{"formula": "zinc-blende GaAs", "sg": "F-43m", "case": "complex of Se incorporated on the As sublattice and Si incorporated on the As sublattice, charge state 0, Cs symmetry", "xc": "r2SCAN", "mean Si–Ga distance over 4 neighbors of the defect Si atom in a 64-site cell with one k-point [Å]": 2.370, "total spin moment m_spin [μ_B]": 0}
{"formula": "zinc-blende GaSb", "sg": "F-43m", "case": "Si on Sb's site next to a vacancy of Sb, charge 0, C1 symmetry", "xc": "HSE06 at r²SCAN's lattice", "mean Si–Ga distance over 4 neighbors of the defect Si atom in a 64-site cell with one k-point [Å]": 2.430}